{"formula": "aqueous equilibrium [TiO(H2O)5]²⁺ + Cl⁻ + H⁺ ⇌ [TiCl(OH)(H2O)4]²⁺ + H2O", "xc": "PBE0-D3(BJ)/SMD//B3LYP-D4 with 12 explicit outer waters", "remark": "not checked against measurements, and ωB97M-V/SMD's mean absolute error on binding constants is 1.8 log units", "log10 equilibrium constant (25 °C)": -2.9}